Simulation summary

titanium monosilicide [Pnma], Hᵢ / r²SCAN + defect scattering theory (remark: not checked against measurements; only the initial slope, as a whole at.% may add far less; may not be converged with the cell's size) / direction-averaged residual resistivity per atomic percent in the dilute limit 4.99 μΩ cm per at.% / dρ_0,a/dc (c → 0) 5.24 μΩ cm per at.% / specific residual resistivity along the b axis (dilute limit) 4.82 μΩ cm per at.% / c-axis residual resistivity per atomic percent in the dilute limit 4.91 μΩ cm per at.%
a-SiO₂ (4.1 OH/nm²), reaction O-H* + Ru(EtCp)2 → O-Ru(EtCp)* + EtCpH (Ru(EtCp)2 = bis(ethylcyclopentadienyl)ruthenium) at a full inhibitor layer of butanoic acid (bound by nPrCOOH + OH* → C4H7O2* + H2O; 3.4 per nm²), 1.45 nm² cell, gas at 10 Pa / transition-state theory on HSE06-D3(BJ)//r²SCAN+rVV10 (remark: not checked against measurements; a higher saddle may lie on the way; one patch of a glass that a learned potential made; the slab has a lower form; with estimated vibrations) / Arrhenius activation energy Ea with the adsorbed state as initial state, T = 250 °C 4.49 eV / log10(k/s⁻¹) from the adsorbed state at 250 °C -32.2 / log10(k_rev/s⁻¹) at 250 °C -0.7 / log10 of the fraction of impinging molecules that react at 250 °C -42.8
4H-carborundum, Cl_C–Oᵢ pair, 4H polytype, charge +3, C1 symmetry, local vibrational mode: the only one, an asymmetric C-O-Si stretch / r2SCAN (remark: the structure may be metastable in r2SCAN) / harmonic wavenumber shift Δν on substituting ¹⁸O for ¹⁶O at the defect's oxygen site -36.4 cm-1 / ¹²C→¹³C isotope shift of the harmonic frequency for one C atom 1.43 Å from the defect's O -16.4 cm-1
β-Si3N4(10-10) with 4.5 NH2 and 4.5 NH per nm², reaction NH2* + HCOOH → O2CH* + NH3 (surface group's replacement), 1.32 nm² cell / transition-state theory on r²SCAN+rVV10 (remark: not checked against measurements; a barrierless path may exist) / log10(k/s⁻¹) from the adsorbed state at 400 °C 4.1
SiO₂/Si(001), Si dangling bond (backed by three Si, a model of the Pb1 centre) near the interface, 0.6 Å into the Si from interface 2, total charge +1, reaction: Si-H → bare Si + H in a nearby bond / HISS + transition-state theory with a kT/h prefactor (remark: one path at one site in one model; the same calculation in HSE06 missed its lab check) / log10 kr (s⁻¹, ZPE-corrected, T = 125 °C) 3.4 / log10 kr (s⁻¹, ZPE-corrected, T = 400 °C) 7.5
alpha-aluminum(III) oxide [R-3c], C_Al–Vac_Al pair, charge +1, spin 3/2, about C1 symmetry, nucleus: O with 3 Al at 1.87 to 1.94 Å, 5.13 Å from the atom with the most spin, mean of 2 alike / HSE06 (remark: a state with opposed spins is lower; the ground state is unsure) / l = 1 component of the spin population in the atom's PAW sphere 0.637 electrons
w-aluminium nitride, Bᵢ, with the pure elements as reservoirs / HSE06 (remark: a lower state may be missing; not checked against measurements) / formation energy with the Fermi level at midgap 5.27 eV / most stable charge state with the Fermi level at midgap 1 e / charge-state +3 formation energy (EF at the VB maximum) -2.46 eV / charge-state +2 formation energy (EF at the VB maximum) -0.16 eV / charge-state +1 formation energy (EF at the VB maximum) 2.48 eV / charge-state 0 formation energy (EF at the VB maximum) 6.46 eV
gas-phase reaction AlHCl2 → AlCl2 + H / a collision-limit estimate on PBE0-D3(BJ) (remark: not checked against measurements) / log10 of an upper bound on the high-pressure rate constant in s⁻¹ at 200 °C -19.9 / log10 of an upper bound on the high-pressure rate constant in s⁻¹ at 300 °C -13.5 / log10 of an upper bound on the high-pressure rate constant in s⁻¹ at 400 °C -9.0
CH₃Br adsorbed on the (110) facet of Al₃Ti with Al as the terminating layer / rev-vdW-DF2 (remark: this method missed its lab check on binding energies) / free energy of adsorption with harmonic vibrational contributions at 200 °C and 10 Pa 0.69 eV / free energy of adsorption with harmonic vibrational contributions at 300 °C and 10 Pa 0.90 eV / free energy of adsorption with harmonic vibrational contributions at 400 °C and 10 Pa 1.10 eV
cubic SiC (3C, F-43m) doped with 4.5×10²⁰ cm⁻³ In (0.926% of the C sites), periodic array of neutral dopants, at the undoped r2SCAN lattice, no spin-orbit coupling / TASK on r²SCAN geometries (remark: not checked against measurements) / calculated mean energy of the minority-spin in-gap impurity band above the valence band maximum 1.62 eV / calculated E_min − EV for the minority-spin impurity band in the band gap 1.56 eV / calculated energy above Ev of the top of the minority-spin impurity band in the band gap 1.70 eV / occupancy of the minority-spin in-gap impurity band 67 % / in-gap IB weight on In (minority spin, ↓) 31 % / fraction of the minority-spin in-gap impurity band localized on the nearest neighbors of In 25 %
pyrrole adsorbed on bare monoclinic WO3(001), coverage 0.92 per nm², intact / r²SCAN+rVV10 / d_min(C_ads-W_surf) 2.84 Å / N-H(ads)···O hydrogen bond length (shortest, H···O) 2.09 Å / largest C-C bond length change, adsorbed minus free molecule 0.018 Å / maximum adsorption-induced C–N bond length change -0.017 Å
gas-phase dissociative electron attachment e⁻ + GeH2Ph → GeH2⁻ + Ph / CCSD(T)//ωB97X-D3(BJ) (remark: not checked against measurements) / 0 K thermochemical limit for the reaction 1.61 eV
CaAuCd [Pnma], r2SCAN structure, axes b < a < c / PBEsol + Boltzmann transport with a constant relaxation time (remark: the same calculation in r2SCAN missed its lab check on Hall coefficients for a constant mean free path; a component's sign depends on the scattering that is assumed) / ordinary low-field Hall coefficient RH for B ∥ a at 295 K (negative for electrons) 3.75 ×10⁻¹⁰ m³/C / 295 K ordinary Hall coeff. (low field, B along b, − for electrons, + for holes) -1.98 ×10⁻¹⁰ m³/C / low-field ordinary Hall coeff. (295 K, B ∥ c, n-type negative) -0.183 ×10⁻¹⁰ m³/C / ordinary RH at 295 K (low-field limit, directional average, negative if electron-like) 0.530 ×10⁻¹⁰ m³/C
the gas-phase dissociation SiH(NMe2)3⁺ → SiH(NMe2)2⁺ + NMe2 / ωB97M-V//ωB97X-D3(BJ) (remark: not checked against measurements) / E_diss at 0 K 2.10 eV
the gas-phase reaction cyclo[C(CHCH2)CHCHCHCHCH] → cyclo[C(CCH)CHCHCHCHCH] + H2 / r²SCAN+rVV10//PBE0-D3(BJ) (remark: not checked against measurements) / ΔHr(T = 298 K) 182.7 kJ mol⁻¹
2H-moly disulfide [P6₃/mmc], N_S–Hᵢ pair, 2H polytype, at the measured lattice, charge 0, C3v symmetry, local vibrational mode: the highest of 5, mainly a stretch of N-H / r2SCAN / H→D isotope shift of the defect's harmonic vibrational frequency -925.3 cm-1 / harmonic isotopic frequency ratio ω_H/ωD (D substituted for the H atom of the defect) 1.366 / change in harmonic vibrational frequency on ¹⁵N labelling of the ¹⁴N atom of the defect -7.9 cm-1